Calculated properties

S-site-doped 2H-WS$_{2}$ (P63/mmc) with an atomic ratio Se/(S + Se) of 1% (3.7×10²⁰ cm⁻³) (bulk layered crystal, periodic neutral dopants, undoped r2SCAN+rVV10 lattice, site symmetry 3m) was studied in r²SCAN+rVV10 (remark: not checked against measurements), where its mean nearest-neighbor distance of Se equals 2.527 Å, its displacement of Se from the lattice site equals 0.16 Å and its mean nearest-neighbor distance of the replaced atom in the undoped host equals 2.409 Å. BAs (F-43m) at a substitutional Se doping level of 5.7×10²⁰ cm⁻³ (As-site dopant fraction x = 1.56%) (r2SCAN cell size and shape kept as before doping, periodically spaced neutral dopants, local point group -43m) was studied in r²SCAN (remark: not checked against measurements), where its mean nearest-neighbor distance of Se equals 2.126 Å, its displacement of Se from the lattice site equals 0.00 Å and its mean nearest-neighbor distance of the replaced atom in the undoped host equals 2.072 Å. Within r²SCAN+rVV10, 2H-WS2 (P63/mmc) with Se on 6.25% of the S sites (2.3×10²¹ cm⁻³) (bulk layered crystal, periodic array of neutral dopants, at the undoped r2SCAN+rVV10 lattice, site symmetry 3m) (remark: not checked against measurements) is found to have a mean nearest-neighbor distance of Se of 2.525 Å, a displacement of Se from the lattice site of 0.14 Å and a mean nearest-neighbor distance of the replaced atom in the undoped host of 2.409 Å.